DFT results

r2SCAN+rVV10 with HSE06 band edges run on rhombohedral Bi₂Se₃, Mo_Bi (remark: a charge may not be stable; this method missed its lab check) finished: maximum stable charge state = 3 e
DD-RSH-CAM run on Bi3SbTe6 in R-3m, B on Te's site, an ordered alloy, on the 3a site with 6 Bi neighbours at a mean 3.26 Å (remark: a charge may not be stable; a further charge may be stable; this method missed its lab check) finished: maximum stable charge state = 5 e, minimum stable charge q_min = -3 e
DD-RSH-CAM run on alpha-Ga₂O₃, Y_Ga (remark: a further charge may be stable) finished: maximum stable charge state = 1 e
DD-RSH-CAM run on HfO₄Zr in P-1, triclinic, Li_Zr, alloy with an ordered atomic arrangement finished: maximum stable charge state = 1 e, minimum stable charge q_min = -3 e
hybrid DFT (HSE06) run on AlGa₃P₄ in P-43m, cubic, Coᵢ, alloy with an ordered atomic arrangement (remark: a lower state may be missing; this method missed its lab check) finished: maximum stable charge state = 1 e, minimum stable charge q_min = 0.00 e
DD-RSH-CAM run on MgSe₈Zn₇ in F-43m, cubic, Si_Zn, ordered alloy, 24g, Se×4 at 2.46 Å on average (remark: a further charge may be stable) finished: maximum stable charge state = 2 e, minimum stable charge q_min = 0.00 e
DD-RSH-CAM run on Al₈As₇Sb in F-43m, cubic, Taᵢ, alloy with an ordered atomic arrangement (remark: a lower state may be missing; this method missed its lab check) finished: maximum stable charge state = 2 e, minimum stable charge q_min = 0.00 e
r2SCAN with HSE06 band edges run on ceria (CeO₂), Ca_Ce (remark: a further charge may be stable) finished: maximum stable charge state = 1 e, minimum stable charge q_min = -2 e
DD-RSH-CAM run on zircon-type O₄SiZr, Ruᵢ (remark: a lower state may be missing; the carriers may be the host's own; a charge may not be stable; a further charge may be stable; this method missed its lab check) finished: maximum stable charge state = 5 e
hybrid DFT (HSE06) run on cubic O₃SrTi, Mn_Sr (remark: the carriers may be the host's own; a charge may not be stable; this method missed its lab check) finished: maximum stable charge state = 3 e
hybrid DFT (HSE06) run on AlInP₂ in P-4m2, tetragonal, Feᵢ (remark: a lower state may be missing; this method missed its lab check) finished: maximum stable charge state = 2 e, minimum stable charge q_min = 0.00 e
DD-RSH-CAM run on 1T-HfS₂ in P-3m1, trigonal, K_Hf finished: maximum stable charge state = 1 e
hybrid DFT (HSE06) run on BiSbTe₃ in P2/m, monoclinic, Znᵢ, alloy with an ordered atomic arrangement (remark: a further charge may be stable; a lower state may be missing; this method missed its lab check) finished: maximum stable charge state = 2 e, minimum stable charge q_min = 0.00 e
hybrid DFT (HSE06) run on Al₃GaP₄ in P-43m, cubic, I_P, alloy with an ordered atomic arrangement (remark: a further charge may be stable) finished: maximum stable charge state = 2 e, minimum stable charge q_min = 0.00 e
r2SCAN+rVV10 with HSE06 band edges run on orthorhombic Sb₂Se₃, P_Se, Wyckoff 4c, CN = 3 (Sb), d_avg = 2.87 Å (remark: this method missed its lab check) finished: maximum stable charge state = 1 e, minimum stable charge q_min = -1 e
hybrid DFT (HSE06) run on AlAs₈Ga₇ in F-43m, cubic, Si_As, ordered alloy, 16e, Ga×4 at 2.46 Å on average (remark: not checked against measurements) finished: maximum stable charge state = 0.00 e, minimum stable charge q_min = -1 e
DD-RSH-CAM run on MgZn3Se4 in P-43m, interstitial Ar, an ordered alloy (remark: the carriers may be the host's own; a lower state may be missing; the guest may have taken a host atom's site; a further charge may be stable; this method missed its lab check) finished: maximum stable charge state = 2 e
r2SCAN+rVV10 with HSE06 band edges run on orthorhombic GeSe, Ge-site Gd (remark: a further charge may be stable; this method missed its lab check) finished: maximum stable charge state = 1 e, minimum stable charge q_min = 0.00 e
hybrid DFT (HSE06) run on galena (PbS) in Fm-3m, cubic, Ge_S (remark: a charge may not be stable; a further charge may be stable; this method missed its lab check) finished: maximum stable charge state = 2 e
DD-RSH-CAM run on Ge4SeS3 in P-1, P on Se's site, an ordered alloy (remark: this method missed its lab check) finished: maximum stable charge state = 0.00 e, minimum stable charge q_min = -1 e
DD-RSH-CAM run on rhombohedral BaTiO3 in R3m, Mo on Ti's site (remark: a further charge may be stable) finished: maximum stable charge state = 2 e
r2SCAN with HSE06 band edges run on sphalerite (SZn), La_Zn (remark: a further charge may be stable; this method missed its lab check) finished: maximum stable charge state = 1 e, minimum stable charge q_min = 0.00 e
hybrid DFT (HSE06) run on AlAs₄In₃ in P-43m, cubic, Arᵢ, alloy with an ordered atomic arrangement (remark: the carriers may be the host's own; a charge may not be stable; a lower state may be missing; this method missed its lab check) finished: maximum stable charge state = 2 e, minimum stable charge q_min = 0.00 e
r2SCAN+rVV10 with HSE06 band edges run on α-MoTe₂, Cu_Mo (remark: a further charge may be stable; this method missed its lab check) finished: maximum stable charge state = 1 e, minimum stable charge q_min = -2 e